DFT results

HSE06 run on Fe3S8 (space group R-3) finished: magnitude of the largest Fe magnetic moment within atomic spheres = 1.10 μ_B
HSE06 run on La5B3O13 (space group P63/m) finished: magnitude of the largest O magnetic moment within atomic spheres = 0.27 μ_B
HSE06 run on FeLi2Br4 (space group Cmmm) finished: magnitude of the largest Fe magnetic moment within atomic spheres = 3.64 μ_B
HSE06 run on Rh3MnLi2O8 (space group R-3m) finished: magnitude of the largest Mn magnetic moment within atomic spheres = 2.88 μ_B, magnitude of the largest Rh magnetic moment within atomic spheres = 0.57 μ_B
HSE06 run on VDyO3 (space group P21/c) (remark: 4f moments left out) finished: magnitude of the largest V magnetic moment within atomic spheres = 1.50 μ_B [expt.: VDyO3 (distorted perovskite, Pnma): ordered moment 1.2 μB (for V, 4.2 K, neutron diffraction)]
HSE06 run on Cs2N2F (space group C2/m) finished: magnitude of the largest N magnetic moment within atomic spheres = 0.13 μ_B
HSE06 run on K6ZnF12 (space group R-3) finished: magnitude of the largest F magnetic moment within atomic spheres = 0.49 μ_B, magnitude of the largest Zn magnetic moment within atomic spheres = 0.29 μ_B
HSE06 run on CaRbCs2F6 (space group Fm-3m) finished: magnitude of the largest F magnetic moment within atomic spheres = 0.18 μ_B
HSE06 run on Sc6AuO12 (space group R-3) finished: magnitude of the largest O magnetic moment within atomic spheres = 0.30 μ_B
HSE06 run on Ce3KRb4Se8 (space group R-3m) finished: magnitude of the largest Ce magnetic moment within atomic spheres = 1.00 μ_B
HSE06 run on AcBaK2F8 (space group I-4m2) finished: magnitude of the largest F magnetic moment within atomic spheres = 0.12 μ_B
HSE06 run on MnCu2Cs3Cl9 (space group P-3m1) finished: magnitude of the largest Mn magnetic moment within atomic spheres = 4.51 μ_B, magnitude of the largest Cu magnetic moment within atomic spheres = 0.66 μ_B